## monoclinic ZrO2 [P21/c], Cl on O's site next to Hf on Zr's site, charge 0, spin 1/2, on the O site with 3 Zr at a mean 2.09 Å, about C1 symmetry, nucleus: Zr with 7 O at 2.03 to 2.32 Å, 4.02 Å from the atom with the most spin
PBEsol on HSE06 geometries results
remark: not checked against measurements
quadrupole interaction constant eQV_zz/h for zirconium-91: -27.0 MHz